Simulation summary

| Formula | System | Functional | Remark | Result |
|---|---|---|---|---|
| gaseous SeOCl⁻ | triplet, anion of: chlorooxoselenium | ωB97M-V//ωB97X-D3(BJ) | a ground state's spin is unsure | ΔE_elec(singlet − triplet) 0.04 eV |
| monoclinic zirconia | Cr_Zr center, in its lowest form at each charge | HSE06 | not checked against measurements | (-1/-2) double acceptor level above the valence band 4.45 eV; pressure derivative of the (-1/-2) level position above the valence-band maximum 39 meV/GPa; pressure derivative of the (-1/-2) level depth below the conduction-band minimum -43 meV/GPa |
| diamond-cubic germanium | C_Ge-H_i complex, in its lowest form at each charge | r2SCAN | - | (0/-1) acceptor level above the valence band 0.32 eV; pressure derivative of the (0/-1) level position above the valence-band maximum -30 meV/GPa; pressure derivative of the (0/-1) level depth below the conduction-band minimum 76 meV/GPa |
| the gas-phase dissociative electron attachment e⁻ + MoI4 → MoI3 + I⁻ | - | PBE0-D3(BJ)//ωB97X-D3(BJ) | not checked against measurements | thermochemical threshold E_th(0 K) -0.63 eV |